{"formula": "Mg2MnCu3Sb3", "sg": "Imm2", "case": "double counting: following, bands: r2scan, kelvin: 600", "xc": "r2SCAN+DMFT at 600 K", "change in resistivity ρ on lowering the assumed scattering rate from Γ to Γ/10 [%]": 84}
{"formula": "Cu2Be5SiO8", "sg": "P2/m", "case": "temperature: 300, grain: 20", "xc": "r2SCAN+U", "κph ∥ c (300 K, BTE, r2SCAN with Hubbard U) [W/m-K]": 10.97}
{"formula": "ZnIr2Te4", "sg": "Fd-3m", "xc": "DFT-HSE06", "calculated minimum direct band gap [eV]": 1.40}
{"formula": "KB4N4", "sg": "R3m", "xc": "r2SCAN+rVV10, from the optical spectrum", "intraband plasma energy ħω_p [eV]": 2.58}